First-principles data

crystal	space group	case	method	remark	result
Nb-Sn compound Nb2Sn	P6_3/mmc, #194	-	BEEF-vdW	-	density of electronic states g(E) within roughly 0.2 eV on either side of the Fermi level 0.974 states/eV per atom
Y-Tl compound Y3Tl	Pm-3m, #221	(111) in-plane biaxial strain of +1.5%, no out-of-plane cell relaxation	TPSS	-	density of electronic states g(E) within roughly 0.2 eV on either side of the Fermi level 1.532 states/eV per atom; average Fermi velocity 2.223 10⁵ m/s; strain energy per atom 4.537 meV/atom; mean in-plane normal stress in the tension-positive convention 1.652 GPa
Hf-Ru-Cu compound HfRu2Cu	P4/mmm, #123	under 8 GPa pressure	HSE06	-	density of electronic states g(E) within roughly 0.2 eV on either side of the Fermi level 0.600 states/eV per atom; average Fermi velocity 7.132 10⁵ m/s
titanium vanadium boride (Ti3VB4)	Cm, #8	uniaxial strain ε = +0.75% along [100]	PBEsol	-	density of electronic states g(E) within roughly 0.2 eV on either side of the Fermi level 0.484 states/eV per atom; strain energy per atom 0.509 meV/atom; uniaxial stress (+ tensile, − compressive) 2.966 GPa
Ta-Ir compound Ta2Ir	I4/mmm, #139	uniaxial strain ε = +2% along [001]	r2SCAN	-	density of electronic states g(E) within roughly 0.2 eV on either side of the Fermi level 0.895 states/eV per atom; average Fermi velocity 4.062 10⁵ m/s; strain energy per atom 4.750 meV/atom; uniaxial stress (+ tensile, − compressive) 4.831 GPa
tantalum digermanide	P4/nmm, #129	-	PBEsol	-	density of electronic states g(E) within roughly 0.2 eV on either side of the Fermi level 0.373 states/eV per atom; Voigt–Reuss–Hill shear modulus 105.2 GPa; E_VRH 258.2 GPa; energy relative to the P6222 phase 106.4 meV/atom; Poisson's ratio νH in the Hill approximation 0.228; longitudinal wave velocity of the polycrystalline aggregate 5.246 km/s
Sc-Cu-Al compound Sc2Cu2Al	Immm, #71	-	HSE06	-	density of electronic states g(E) within roughly 0.2 eV on either side of the Fermi level 0.600 states/eV per atom
samarium nickel ruthenium germanide (SmNiRuGe2)	I-4m2, #119	under 3 GPa pressure	HSE06	-	density of electronic states g(E) within roughly 0.2 eV on either side of the Fermi level 0.384 states/eV per atom; near-EF spin polarization 36.74 %; highest spin moment of any atom 5.785 μB
Ag2Bi2SeS5	Cm, #8	under 3 GPa pressure	HSE06	doubtful: the average over energy may be far from the value at the Fermi level itself, and can even change the other way	density of electronic states g(E) within roughly 0.2 eV on either side of the Fermi level 0.365 states/eV per atom
strontium manganese phosphide (SrMnP)	P4/nmm, #129	-	PBEsol+SOC	-	density of electronic states g(E) within roughly 0.2 eV on either side of the Fermi level 0.646 states/eV per atom; highest spin moment of any atom 1.544 μB; largest magnitude of the atomic orbital moment μL 0.022 μB
WTi2Al3	Amm2	-2.4% uniaxial strain along [001]	rSCAN	-	density of electronic states g(E) within roughly 0.2 eV on either side of the Fermi level 0.645 states/eV per atom
Ru-Rh compound Ru5Rh3	Im-3m, #229	-	PBEsol+SOC	-	density of electronic states g(E) within roughly 0.2 eV on either side of the Fermi level 1.946 states/eV per atom; highest spin moment of any atom 0.619 μB; largest magnitude of the atomic orbital moment μL 0.034 μB
YCu3B2	P6/mmm	-	vdW-DF2	-	density of electronic states g(E) within roughly 0.2 eV on either side of the Fermi level 0.560 states/eV per atom
Zr-Cu compound Zr5Cu3	P4/mmm, #123	-	LDA	-	density of electronic states g(E) within roughly 0.2 eV on either side of the Fermi level 0.811 states/eV per atom
gold aluminum titanium oxide (AuAlTi2O6)	P4/mmm, #123	under 3 GPa pressure	OFR2	doubtful: the average over energy may be far from the value at the Fermi level itself, and can even change the other way	density of electronic states g(E) within roughly 0.2 eV on either side of the Fermi level 0.216 states/eV per atom
vanadium molybdenum germanide (V2MoGe6)	C222, #21	-	r2SCAN	-	density of electronic states g(E) within roughly 0.2 eV on either side of the Fermi level 0.480 states/eV per atom; Voigt–Reuss–Hill shear modulus 118.4 GPa; E_VRH 283.8 GPa; Poisson's ratio νH in the Hill approximation 0.199; longitudinal wave velocity of the polycrystalline aggregate 6.280 km/s; transverse sound velocity vt of the polycrystalline aggregate 3.851 km/s
Ta-Ti compound Ta4Ti3	P6/mmm, #191	-	vdW-DF-cx	-	density of electronic states g(E) within roughly 0.2 eV on either side of the Fermi level 1.707 states/eV per atom
TiSnSSe3	Cm, #8	(100) plane strained biaxially by +1%	rev-vdW-DF2	-	density of electronic states g(E) within roughly 0.2 eV on either side of the Fermi level 0.338 states/eV per atom; strain energy per atom 1.653 meV/atom; mean in-plane normal stress in the tension-positive convention 0.895 GPa
W-Ru compound WRu3	Imm2, #44	uniaxial strain ε = -3% along [001]	PBEsol	-	density of electronic states g(E) within roughly 0.2 eV on either side of the Fermi level 0.785 states/eV per atom; average Fermi velocity 4.895 10⁵ m/s; strain energy per atom 19.30 meV/atom; uniaxial stress (+ tensile, − compressive) -14.79 GPa
TiAl2	Pmmn	-1.5% biaxial strain in the (001) plane	PBEsol	-	density of electronic states g(E) within roughly 0.2 eV on either side of the Fermi level 0.730 states/eV per atom; strain energy per atom 4.806 meV/atom; mean in-plane normal stress in the tension-positive convention -2.942 GPa
Cu-Zn compound Cu4Zn3	I4/mmm, #139	-	r2SCAN-L	-	density of electronic states g(E) within roughly 0.2 eV on either side of the Fermi level 0.277 states/eV per atom
magnesium platinum palladium antimonide (MgPt4PdSb)	P4/mmm, #123	(001) plane strained biaxially by +0.75%	PBEsol	-	density of electronic states g(E) within roughly 0.2 eV on either side of the Fermi level 0.383 states/eV per atom; strain energy per atom 0.861 meV/atom; mean in-plane normal stress in the tension-positive convention 1.529 GPa
strontium zinc silicide (Sr3Zn4Si2)	C2/m, #12	under 3 GPa pressure	r2SCAN	-	density of electronic states g(E) within roughly 0.2 eV on either side of the Fermi level 0.404 states/eV per atom
Hf2VS6	R-3	-	rev-vdW-DF2	-	density of electronic states g(E) within roughly 0.2 eV on either side of the Fermi level 0.501 states/eV per atom; near-EF spin polarization 96.94 %; highest spin moment of any atom 1.031 μB